At the DFT-PBEsol level, GaAs (gallium arsenide) (-1.5% (001) biaxial strain) shows an elastic strain energy of 4.075 meV atom⁻¹ and a half-trace of the in-plane stress tensor (compression negative) of -1.825 GPa.
According to MACE-MPA-0 (machine-learned potential), orthorhombic Co2Pt4Ge3 (Amm2) (+0.5% (001) biaxial strain) has an elastic strain energy of 0.417 meV atom⁻¹ and a half-trace of the in-plane stress tensor (compression negative) of 0.914 GPa.
According to SevenNet-0 (machine-learned potential), AlTa3C2 MAX phase (-1.5% (10-10) biaxial strain) has an elastic strain energy of 5.437 meV atom⁻¹ and a half-trace of the in-plane stress tensor (compression negative) of -4.372 GPa.
At the DFT-PBE level, orthorhombic SnGeO4 (Cmmm) (uniaxial [010] strain of -0.75%) shows an elastic strain energy of 0.833 meV atom⁻¹ and a σ_uniaxial (tensile > 0) of -2.791 GPa.